With hybrid DFT (HSE06), we obtain for B incorporated on the Be sublattice neighboring an O monovacancy (BBe–VO) in wurtzite BeO (remark: B_Be–v_O can rearrange into a lower defect) a metastable (−/0) thermodynamic transition level above the valence band edge of 6.69 eV, a metastable (−/0) thermodynamic transition level below the conduction band edge of 2.88 eV, a metastable (2−/−) thermodynamic transition level above the valence band edge of 8.30 eV and a metastable (2−/−) thermodynamic transition level below the conduction band edge of 1.27 eV. With DFT (r2SCAN), we obtain for a neutral Sb monovacancy (VSb) in BiBa4SbO8 (Cmmm, no. 65) (Sb-rich) (remark: Another defect let the crystal relax to a form that is 3 meV per atom lower, so the crystal is unstable at 0 K, and these numbers are for the undistorted form) a formation enthalpy of 6.32 eV. With r2SCAN with HSE06 band edges, we obtain for vanadium incorporated on the Al sublattice in Al3AgAs2Se2 (P-4m2, no. 115) (site 2f at 0.5 0.5 0.26) (remark: further charges may be stable) a no. of unpaired electrons for defect charge +1 of 1, a no. of unpaired electrons for defect charge 0 of 2 and a no. of unpaired electrons for defect charge -1 of 3. Calculations on interstitial Al in Sr3AlSb3 (Cmce) with r2SCAN+rVV10 with HSE06 band edges yield a no. of unpaired electrons for defect charge +3 of 0.00, a no. of unpaired electrons for defect charge +2 of 1 and a no. of unpaired electrons for defect charge +1 of 0.00. Calculations on the Au3Nd10As8O10(2 1 3) surface (I4/m, no. 87) (top layer As, then Au and, on the other side, top layer As, then 5 O) with DFT (r2SCAN) yield an average surface energy of the two slab faces of 0.85 J/m² and an isotropic part of the mean tensile surface stress of 1.5 N/m. Calculations on Ni on Zn's site in La3ZnGaSe7 (P63) with r2SCAN+rVV10 with HSE06 band edges yield a (−/0) thermodynamic transition level above the valence band edge of 0.58 eV, a (−/0) thermodynamic transition level below the conduction band edge of 1.88 eV, a (2−/−) thermodynamic transition level above the valence band edge of 1.48 eV and a (2−/−) thermodynamic transition level below the conduction band edge of 0.97 eV. With hybrid DFT (HSE06), we obtain for La incorporated on the Ca sublattice (LaCa) in calcium yttrium sulfide (CaY2S4) (Pnma, no. 62) (remark: further charges may be stable) a (0/+) thermodynamic transition level above the valence band edge of 2.43 eV and a (0/+) thermodynamic transition level below the conduction band edge of 0.03 eV. Calculations on a (1 0 0) slab of La-Mg-Co compound La2MgCo (C2/m, no. 12) (top layer Mg, then La) with DFT (r2SCAN) yield a γ_surf of 0.78 J/m².